Calculated properties

When gaseous Te2 (name: ditellurium) is calculated with ωB97X-D3(BJ), the Te–Te separation is 2.499 Å.